{"formula": "AlCu2Eu", "sg": "C2/m", "xc": "DFT (r2SCAN)", "bulk modulus K [GPa]": 61}
{"formula": "(100) Na2RbSbO4 surface", "sg": "I-42m", "case": "8.9 Å film", "xc": "HSE12s", "computed bandgap [eV]": 4.46}
{"formula": "Co2Ir2Ru", "case": "slab cut parallel to the (0001) plane, about 10 Å thick (on the ordered crystal's own axes)", "xc": "hybrid DFT (HSE06)", "computed bandgap [eV]": 0.00}
{"formula": "CuAgFeO4", "sg": "Imma", "case": "neutral iron-on-silver antisite defect, 28-atom cell", "xc": "DFT (r2SCAN)", "remark": "doubtful", "electronic DOS in a window of about ±0.4 eV centered on the Fermi energy [states/eV per atom]": 0.259, "spin polarization near EF [%]": -72.62, "total spin moment ms of the cell [μ_B]": 11, "highest spin magnetic moment among all atomic sites [μ_B]": 3.758}